DFT results

According to r2SCAN with hybrid band edges, amorphous Zn0.9Zr0.1O1.1 on 4H-SiC (remark: a learned potential made the glass) has a hole barrier of 1.702 eV.
At the DFT-r2SCAN level, a-SiO2/largely crystalline HfO2 with a mixed GdO_x–BeO_x layer (75% Gd, 25% Be) (remark: a learned potential made the glass) shows a threshold shift of -0.339 V, an added thickness of 2.254 Å and an energy per cation from its crystalline oxide of -0.030 eV.
According to DFT-HSE06, chalcopyrite MgGeP2(110) deposited on tetragonal AgGaSe2(110), fit 2 (remark: this method missed its lab check) has a valence offset (film less substrate) of -0.04 eV and a conduction offset (film less substrate) of 0.65 eV.
At the r2SCAN+rVV10 level, cubic ZrN(100)/monoclinic HfO2(11-1) (remark: this method failed a lab check: work of separation) shows a work of separation of 1.34 J/m².
According to r2SCAN+rVV10, Na(110) on a WB(112) substrate has a work of separation of 1.38 J/m², a work of adhesion (at most twice the metal's surface energy) of 0.53 J/m², a contact angle of 0 degrees and a spacing of 2.30 Å.
According to HSE06 + spin-orbit coupling, In0.375Al0.375Ga0.25N/In0.25Al0.375Ga0.375N on In0.125Ga0.875N(0001) has an electron barrier from the first layer into the second of 0.322 eV, a calculated first layer's gap of 2.505 eV and a calculated second layer's gap of 2.910 eV.
At the r2SCAN+rVV10 level, monolayer HfSe2 on ZrN(100) shows a unrelaxed work of separation of 1.478 J/m², a spacing of 2.819 Å, a work function of the contact of 2.203 eV and a change of vacuum level on adding the sheet of 2.540 eV.
At the dielectric-dependent PBE0 level, a-SiTiO4 in contact with Si (remark: a learned potential made the glass; this method failed its lab check) shows a calculated insulator gap of 6.579 eV.
At the r2SCAN+rVV10 level, tetragonal FeNi(101)/monoclinic Pd5B2(201) shows a work of separation of 3.65 J/m², a shortest distance across of 1.99 Å and a contact potential of 0.06 eV.
According to r2SCAN+rVV10 with HSE06 band edges, cubic LaPb3(100)/tetragonal BaWO4(001) (remark: this method failed a lab check: a barrier's change between two metals on one substrate) has an electron barrier of 0.72 eV and a hole barrier of 5.49 eV.
At the r2SCAN+rVV10 level, hexagonal Zr5Si3(0001)/rhombohedral Al2O3(0001) (remark: this method failed a lab check: work of separation) shows a work of separation of 2.81 J/m².
According to r2SCAN+rVV10 with HSE06 band edges, hexagonal Cd(10-10)/hexagonal ZnO(10-10) (remark: this method failed a lab check: a barrier's change between two metals on one substrate) has an electron barrier of 0.14 eV and a hole barrier of 2.38 eV.
At the r2SCAN+rVV10 level, rhombohedral IrF3(10-11)/trirutile Bi2MgO6(100) shows a work of separation of 2.40 J/m², a shortest distance across of 1.76 Å and an interface dipole of 2.57 eV.
According to DFT-r2SCAN, a Hf2Si/Si(111) Schottky contact, with segregated C has an interface energy of 0.96 J/m².
According to r2SCAN+rVV10 with HSE06 band edges, chalcopyrite MgGeP2(110) deposited on cubic SiGe(110) (remark: not checked against measurements) has a valence offset (film less substrate) of -1.18 eV and a conduction offset (film less substrate) of -0.10 eV.
At the DFT-r2SCAN level, a PdGa/ZnS(001) Schottky contact shows an interface energy of 1.30 J/m².